At the r2SCAN meta-GGA level, a Zn atom (bonded to 4 O; 2.71 Å from the defect) (the higher in shift of 2 such) at an O vacancy (charge +2; the missing O was bonded to 1 Ga and 2 Zn; nearest metals Ga at 2.4 Å, Zn at 2.7 Å, Zn at 2.7 Å, Zn at 2.7 Å and Zn at 2.8 Å) in amorphous gallium zinc oxide with an atomic Ga:Zn ratio of 1:5 (remark: not checked against measurements; a learned potential made the glass; without the cell's charged background, about 0.2 eV higher per unit of positive charge; with the core hole its sign may differ) shows an initial-state ΔBE(Zn 1s) vs. the Zn mean in the defect-free film of 0.34 eV and an initial-state zinc 1s core-electron binding energy minus that of the same atom without the defect of 0.22 eV.